Calculations on cubic ZrOS (+2.25% (001) biaxial strain) with PBE yield a calculated band gap of 2.33 eV.